Within LAK on r2SCAN geometries, an O atom (bonded to 1 In and 2 Ga; 2.69 Å from the defect) at an O vacancy holding two H (charge +2; as one H on metal and a hydroxyl; the missing O was bonded to 1 In, 1 Ga and 1 Zn; nearest metals Ga at 2.1 Å, Zn at 2.2 Å, In at 2.7 Å, Ga at 2.8 Å and Zn at 3.1 Å) in amorphous In-Ga-Zn oxide (In:Ga:Zn = 1:4:1) (remark: such values missed their lab check; a learned potential made the glass) is found to have a C_Q (e²qQ/h) of ¹⁷O of 5.57 MHz. Within r²SCAN, an O atom (bonded to 1 In and 2 Ga; to 2 In and 2 Ga without the defect; 2.50 Å from the defect) at interstitial H (charge -1; as a hydroxyl; nearest metals In at 2.6 Å, Ga at 2.6 Å, In at 2.6 Å, In at 2.6 Å and Ga at 2.9 Å) in a-In–Ga–Zn–O with cation ratio In:Ga:Zn = 3:2:1 (remark: such values missed their lab check; a learned potential made the glass; it may ionize in a larger cell; metals trap two of the electrons, and in HSE06 such forms are almost never as stable as charge +1) is found to have a C_Q (e²qQ/h) of ¹⁷O of 5.14 MHz and an asymmetry η_Q of the quadrupole coupling tensor of 0.27. An O atom (neighbours In at 2.08 Å (which has 5 O), In at 2.16 Å (5 O), In at 2.23 Å (5 O), In at 2.24 Å (4 O); 2.61 Å from the defect) at an O vacancy (charge 0; the missing O was bonded to 4 In; nearest metals In at 1.7 Å, In at 2.0 Å, In at 2.3 Å, In at 2.7 Å and In at 3.4 Å) in amorphous In2O3 (spectral broadening 1 eV, measured ZnO peak used as the energy calibration standard) was studied in LAK with a full core hole on r2SCAN geometries (remark: not checked against measurements; a learned potential made the glass), where its O K-edge absorption intensity at the top of peak 1 of 4 (as a cross section) equals 1.25 Mb, its maximum cross-section σ_max of O K-edge absorption peak 2 of 4 equals 0.50 Mb, its σ_abs at the 3rd of 4 O K-edge peaks equals 0.68 Mb and its oxygen K-edge X-ray absorption cross section at peak 4 of 4 equals 0.41 Mb. Within HSE06, Rh on Hf's site in HfZrO4 (Pc) (polar orthorhombic phase, Hf and Zr in alternate (001) planes, charge 0, spin 1/2, about C1 symmetry, nucleus: Hf with 7 O at 2.02 to 2.35 Å, 3.44 Å from the atom with the most spin) is found to have a spin-up minus spin-down electron count in the atom's Voronoi cell of 0.000 electrons and a d contribution to the site's PAW-sphere spin magnetisation of -0.001 electrons.